According to rev-vdW-DF2//r²SCAN+rVV10, the reaction Si2H5* → SiH2* + SiH3* (decomposition of an adsorbed fragment; the group's SiH3 moves to a surface Si atom that is three or more bonds from its site, and its Si atom bonds to a surface Si atom that is two bonds from its site) at the two atoms of one dimer (Si-Si2H5 and Si-H) on Si(001) 2×1 surface without co-adsorbates (2.36 nm² cell) (remark: r2SCAN+rVV10 missed its lab check on barriers; a state with two lone dangling bonds may have a lower, spin-polarized form; other bonds change too) has an activation energy Ea of 1.42 eV and a backward reaction barrier of 1.82 eV.
At the rev-vdW-DF2//r²SCAN+rVV10 level, the etch step (*O)2SiF2 + CF2(g) → (*O)SiF2-CF2-*O (CF2 inserting into the Si-O back bond) on α-quartz SiO2(0001) with 9.7 F per nm² (1.44 nm² cell) (remark: r2SCAN+rVV10 missed its lab check on barriers) shows an activation energy from the adsorbed state of 0.71 eV, a transition-state energy relative to the separated reactants of 0.53 eV, a ΔE‡_rev of 1.13 eV and an overall activation energy (maximum energy increase from any state to any subsequent state) of 0.71 eV.